Calculated properties

zinc-blende SiGe | GFN1-xTB (tight binding) | mean electron effective mass: 0.30 m_e